Task: estimate the rev-vdW-DF2 result for Sn7MgO8 (R3m).
Answer: enthalpy of formation -1.4 eV atom⁻¹

Task: estimate the PBE+D3 result for AlIn3SbAs3 (R3m).
Answer: enthalpy of formation -0.2 eV atom⁻¹

Task: estimate the PBEsol result for YPt2CdP (P4/nmm).
Answer: enthalpy of formation -0.6 eV atom⁻¹

Task: estimate the LDA result for Ge2ZrTiO6 (I4mm).
Answer: enthalpy of formation -2.6 eV atom⁻¹

Task: estimate the PET-OMat-S (machine-learned potential) result for LaLi6Sc (R-3m).
Answer: enthalpy of formation 0.2 eV atom⁻¹

Task: estimate the rev-vdW-DF2 result for Cd2Ge2SSeTe2 (Pm).
Answer: enthalpy of formation -0.3 eV atom⁻¹

Task: estimate the SCAN result for Si2CGe (P3m1) (remark: doubtful: it includes the strain energy of another functional's geometry).
Answer: enthalpy of formation 0.4 eV atom⁻¹

Q: What does SevenNet-l3i5 (machine-learned potential) give for Zn2PCl (P-6m2)?
A: The enthalpy of formation is -0.2 eV atom⁻¹.